First-principles data

W5TaMo3 in Imm2 by MACE-MPA-0 (machine-learned potential) -> arithmetic mean of the Voigt and Reuss shear moduli 136.0 GPa, E_VRH 360.3 GPa, highest zone-center phonon frequency of the computed cell 245.1 cm-1, mixing enthalpy with respect to I4/mmm W₅Mo₄ and I4/mmm W₅Ta₄ -39.83 meV/atom, Poisson's ratio (Hill) 0.325, longitudinal wave velocity of the polycrystalline aggregate 5.752 km/s
ordered In₀.₂₅Ga₀.₇₅As₀.₅Sb₀.₅ in No. 8 by PET-OMat-S (machine-learned potential) -> arithmetic mean of the Voigt and Reuss shear moduli 28.57 GPa, E_VRH 71.50 GPa, Poisson's ratio (Hill) 0.251, HV (empirical estimate) 4.314 GPa